With r2SCAN ΔSCF on r2SCAN+rVV10 geometries, we obtain for a surface Cu atom (bonded to O, and to N of the adsorbate; 0.4 Å below the adsorbate-free surface's top heavy atom) beside reacted SiH2(NEt2)2 (split into C8H21N2Si (on Cu and O) and H (on Cu)) on pristine Cu<sub>2</sub>O (111) facet (coverage 0.81 per nm²) (remark: its lab check passed, but had no case like this; another termination may be more stable; the surface is metastable, as it has a lower form; includes a rearrangement of the slab; other products may be lower; less sure for a transition metal in a compound) a XPS chemical shift of Cu 2p3/2 from the substrate component of 0.66 eV, an initial-state Cu 2p3/2 chemical shift referenced to the substrate signal of -0.02 eV and a Cu 2p3/2 final-state shift vs. the substrate line of 0.68 eV.